Simulation summary

## AgGaGeSe4 in No. 82, hole carriers
r²SCAN + SOC results
Seebeck coefficient at 300 K (doping 1e+18 per cm³): 631 μV/K
Seebeck coefficient at 300 K (doping 1e+19 per cm³): 441 μV/K
Seebeck coefficient at 300 K (doping 1e+20 per cm³): 286 μV/K
Seebeck coefficient at 300 K (doping 1e+21 per cm³): 138 μV/K